Computed values

compound  space group  functional  result
monoclinic Ti3TaP4  No. 5  PET-OMat-S (machine-learned potential)  volume 15.6 Å³/atom
tetragonal Zr3Te  No. 123  SevenNet-0 (machine-learned potential)  bulk modulus 109 GPa